Simulation summary

crystal; symmetry; system; theory; remark; result; experiment
Nb₅Cr₄Al; No. 123; (110) facet, thickness t = 8.8 Å; HISS; -; WF 4.75 eV; -
Heusler HfPd₂Sn; No. 225; -; MACE-MPA-0 (machine-learned potential); -; volume 18.0 A^3/atom; -
Ca₂Mg₂SiGe; No. 74; -; DFT-LDA; doubtful: it includes the strain energy of another functional's geometry; ΔE_mix vs. P4/nmm CaMgGe and P4/nmm CaMgSi 0.078 meV/atom; -
IrCoGe₄; No. 123; (101) facet, thickness t = 13.3 Å; HSE06 hybrid DFT; -; WF 4.79 eV; -
Ca6NbO8; I4/mmm; neutral O vacancy (6-fold site), 30-atom cell; r2SCAN meta-GGA; -; "average outward displacement of the defect's nearest neighbors 0.033 Å; maximum host-atom displacement 0.038 Å"; -
Mn₂N; No. 162; C-for-N substitution (site 1 of 2), 1 in every 9 substituted; r2SCAN meta-GGA; -; energy of substitution 0.64 eV; -
ZrCuGa; No. 187; (112̄0) facet, thickness t = 8.3 Å; r2SCAN meta-GGA; doubtful: the cells may differ in a second way, such as a distortion that only some of them made, so their differences needn't come from the stated change; WF 4.36 eV; -
Sc₄Pt₂AgZn; No. 166; -; r2SCAN meta-GGA; -; volume 18.3 A^3/atom; -
InAl₂B₂As₅; No. 8; (010) facet, thickness t = 3.8 Å; HISS; doubtful: it includes the strain energy of another functional's geometry; surface energy σ 0.58 J m⁻²; -
Ca₄Mg; No. 9; neutral missing Mg atom, 30 atoms per supercell; DFT (PBEsol); -; electronic density of states near the Fermi level (within about 0.4 eV) 1.239 states/eV per atom; -
Mg₃Zn₉Al₂; No. 71; (001) facet, thickness t = 11.7 Å; r2SCAN meta-GGA; -; surface energy σ 0.91 J m⁻²; -
BaCa₂Mg₂Sn₂; No. 166; Zn-for-Mg substitution, 1 in every 8 substituted; DFT (PBEsol); -; energy of substitution -0.03 eV; -
rhombohedral double perovskite Ba₂BiTaO₆; -; Cr-for-Bi substitution, 1 in every 4 substituted; DFT (PBEsol); -; energy of substitution -1.18 eV; -
Mg5Ga4Al4; P-1; neutral Mg vacancy (4-fold site), 26-atom cell; DFT (PBEsol); -; electronic density of states near the Fermi level (within about 0.4 eV) 0.437 states/eV per atom; -
La₂AgP₂O; No. 12; (110) facet, thickness t = 4.0 Å; HISS+SOC; -; E_vac − E_VBM 3.18 eV; -
Sc₂In₃AlN₆; No. 25; C-for-N substitution (site 4 of 6), 1 in every 12 substituted; HSE06 hybrid DFT; doubtful: the run may have ended in a false, metastable or unconverged electronic or spin state; calculated HOMO-LUMO energy gap ΔEHL 0.000 eV; -
Co₂Ga₂Sn; No. 164; -; DFT-LDA; -; electronic density of states near the Fermi level (within about 0.2 eV) 0.729 states/eV per atom; -
NaAlSe₂; No. 122; (110) facet, thickness t = 9.4 Å; revTPSS; doubtful: it includes the strain energy of another functional's geometry; surface energy σ 0.40 J m⁻²; -
Zr₂Pt₃PdSi₄; No. 115; neutral Zr interstitial, supercell size: 40 atoms, reference: pure elements; r2SCAN meta-GGA; -; ΔEf 4.30 eV; -
FePt₄; No. 87; (100) facet, thickness t = 9.2 Å; EAM (force field); -; surface energy σ 2.93 J m⁻²; -
TaNO; I41md; -; WC; doubtful: it includes the strain energy of another functional's geometry; formation enthalpy -1.91 eV/atom; -
FeCo₄Ni; No. 156; -; MEAM (force field); -; "elastic stiffness c44 75.28 GPa; isotropic Poisson ratio (VRH) 0.319; aggregate compressional wave velocity VP 6.051 km/s; polycrystalline transverse sound velocity 3.119 km/s; Debye temperature (elastic) 465.2 K"; -
Ni₃Sn₄; No. 166; (101̄1) facet, thickness t = 10.5 Å; optB86b-vdW; -; WF 4.53 eV; -
alpha-PbO2-type GeO2; Pbcn; Au substituting for Ge, 1 in 16; HSE06 hybrid DFT; -; "calculated largest energy gap near the Fermi level 2.133 eV; calculated HOMO-LUMO energy gap ΔEHL 2.133 eV; total spin magnetic moment of the cell 1 Bohr magnetons; maximum atom-resolved spin moment 0.424 Bohr magnetons"; undoped GeO2 (amorphous): optical gap = 5.6 eV (absorption edge, fused glass)
Sr₃Pt₄Zn₄; No. 71; -; GAM; doubtful; electronic density of states near the Fermi level (within about 0.4 eV) 0.355 states/eV per atom; -
Ni₂CuAl₄; No. 12; Pd-for-Ni substitution (site 2 of 2), 12.5% Pd doping; HSE06 hybrid DFT; -; electronic density of states near the Fermi level (within about 0.4 eV) 0.228 states/eV per atom; -
Bi₆Se₄S₂Te₃; No. 8; -; GAM; -; effective mass of electrons 0.16 mₑ; -
Y2Sc2AlN5; C2/m; (110) surface, 12.1 Å film; r2SCAN meta-GGA; -; "mean nearest-neighbour (NN) spacing 2.074 Å; film thickness measured between the outermost atomic centers 11.03 Å; closest atom–atom distance 1.855 Å"; -
Ta2NbRu; Fm-3m; (110) surface, 9.0 Å film; HSE06 hybrid DFT; -; calculated energy gap 0.00 eV; -
Y2Se3S; P1; -; HSE06 hybrid DFT; -; K0 66 GPa; -
HfZrTiN3; P2/m; neutral Zr-on-Ti antisite (site 2 of 2), 24-atom cell; r2SCAN meta-GGA; -; "average outward displacement of the defect's nearest neighbors 0.046 Å; maximum host-atom displacement 0.047 Å"; -
Sc3In2Al3N8; R3m; -; SevenNet-0 (machine-learned potential); -; "modulus of rigidity (Hill average) 85.13 GPa; polycrystalline Young's modulus (Hill) 225.4 GPa; elastic stiffness c11 337.9 GPa; elastic stiffness c12 194.2 GPa; elastic stiffness c13 115.3 GPa; elastic stiffness c33 391.4 GPa"; -